First-principles data

Crystal	Symmetry	System	Method	Remark	Result	experimental value
D022 Pd3In	-	-	vdW-DF-cx	-	density of states within about 0.2 eV of the Fermi level 0.426 states/eV per atom; mean Fermi velocity 6.179 10⁵ m/s	-
BaAu2Sn2	I4/mmm	+4.5% shear strain between [110] and [001]	PBEsol	-	density of states within about 0.2 eV of the Fermi level 0.459 states/eV per atom; energy relative to the unstrained cell 4.532 meV/atom; shear stress 1.315 GPa	-
Y3SbSe2	#71	-	r2SCAN+D3(BJ)	-	density of states within about 0.2 eV of the Fermi level 0.414 states/eV per atom	-
NbVW2	#65	-	HSE06	-	density of states within about 0.2 eV of the Fermi level 0.585 states/eV per atom; mean Fermi velocity 6.142 10⁵ m/s	-
PtPdAgGa	P4mm	-	r2SCAN+SOC	-	density of states within about 0.2 eV of the Fermi level 0.261 states/eV per atom; mean Fermi velocity 9.207 10⁵ m/s	-
TiAu4	#87	+1.6% (110) biaxial strain	r2SCAN	doubtful: the average over energy may be far from the value at the Fermi level itself, and can even change the other way	density of states within about 0.2 eV of the Fermi level 0.646 states/eV per atom	-
titanium disulphide	#136	-	PBEsol	-	density of states within about 0.2 eV of the Fermi level 0.135 states/eV per atom	-
Pt7Zn	#225	-	HISS	doubtful	density of states within about 0.2 eV of the Fermi level 0.714 states/eV per atom	-
HfPdCuGa2	#119	-	r2SCAN	-	density of states within about 0.2 eV of the Fermi level 0.618 states/eV per atom	-
MgTaCu2	#225	-	r2SCAN+rVV10	-	density of states within about 0.2 eV of the Fermi level 0.456 states/eV per atom; mean Fermi velocity 5.147 10⁵ m/s	-
HfNi2Si2	#139	ε = +2% along [001], all other strain components zero	r2SCAN	-	density of states within about 0.2 eV of the Fermi level 0.533 states/eV per atom; Drude plasma energy (mean over directions) 5.344 eV; Drude plasma energy (in the basal plane) 4.594 eV; Drude plasma energy (along c) 6.593 eV; resistivity times mean free path, ρλ (mean over directions) 9.974 10⁻¹⁶ Ω m²; resistivity times mean free path, ρλ (in the basal plane) 12.30 10⁻¹⁶ Ω m²	-
HfZr2NbN4	Pmmm	-	GAM	-	density of states within about 0.2 eV of the Fermi level 0.349 states/eV per atom	-
TaTiW2	#44	-	TASK	-	density of states within about 0.2 eV of the Fermi level 0.812 states/eV per atom; mean Fermi velocity 4.557 10⁵ m/s	-
TbZnSn2	P4/nmm	-	r2SCAN	-	density of states within about 0.2 eV of the Fermi level 0.502 states/eV per atom; spin polarisation near the Fermi level -24.10 %; largest spin moment on one atom 6.030 μB	-
MoNi	#51	-	r2SCAN	-	density of states within about 0.2 eV of the Fermi level 0.843 states/eV per atom; mean Fermi velocity 3.371 10⁵ m/s	-
ε-tetramanganese nitride	-	ε = +1.5% along [001], all other strain components zero	HSE06	-	density of states within about 0.2 eV of the Fermi level 0.539 states/eV per atom; spin polarisation near the Fermi level -83.36 %; largest spin moment on one atom 4.209 μB; energy relative to the unstrained cell 1.230 meV/atom; uniaxial stress, positive in tension 1.969 GPa	unstrained Mn4N (Pm-3m): ordered moment 3.8 μB (for Mn, 1a site)